Q: What does HSE give for Sn₂Hf₅Se₁₂ [C2/m, No. 12]?
A: The calculated lowest direct bandgap is 1.35 eV.

Q: What does HSE give for Hf3O4F4 [Cmmm]?
A: The calculated lowest direct bandgap is 6.18 eV.

Q: What does HSE give for Rb2(OH)Cl [P21/m]?
A: The calculated lowest direct bandgap is 5.34 eV.

Task: estimate the HSE result for Rb₂SiTe₂S [C2/m, No. 12].
Answer: calculated lowest direct bandgap 1.87 eV

Task: estimate the r2SCAN+U result for LiFe3O4 [C2/m].
Answer: calculated lowest direct bandgap 1.28 eV

Task: estimate the HSE result for ThNaKF₆ [P3̄, No. 147].
Answer: calculated lowest direct bandgap 9.34 eV

Task: estimate the HSE result for NbAgRb₂S₄ [Fddd, No. 70].
Answer: calculated lowest direct bandgap 3.15 eV

Task: estimate the r2SCANh result for Mg₂RbSe₂Br [Imm2, No. 44].
Answer: calculated lowest direct bandgap 3.91 eV, theoretical density 3.37 g/cm³ and energy above the convex hull of competing phases 85 meV/atom

Q: What does r²SCAN give for BaS·8H₂O [Amm2, No. 38]?
A: The calculated lowest direct bandgap is 4.04 eV.

Task: estimate the r2SCAN+U result for VCoO₃ [Cmcm, No. 63].
Answer: calculated lowest direct bandgap 2.43 eV

Q: What does r2SCAN+rVV10 give for cadmium cyanamide (CdCN₂) [R3̄m, No. 166]?
A: The calculated lowest direct bandgap is 2.75 eV.

Task: estimate the HSE result for CuYS₂ [Pnma, No. 62].
Answer: calculated lowest direct bandgap 2.73 eV

Q: What does r2SCAN+U+rVV10 give for K2MnCl4 [I4/mmm]?
A: The calculated lowest direct bandgap is 4.65 eV.

Q: What does r²SCAN give for Li₂NaN [Fm3̄m, No. 225]?
A: The calculated lowest direct bandgap is 3.21 eV.

Task: estimate the HSEsol result for GaCsSe₂-mC16.
Answer: calculated lowest direct bandgap 3.55 eV, theoretical density 4.46 g/cm³ and energy above the convex hull of competing phases 18 meV/atom

Q: What does r2SCAN+rVV10 give for tungsten oxytrichloride (WOCl₃) [P4₂/mnm, No. 136]?
A: The calculated lowest direct bandgap is 0.40 eV.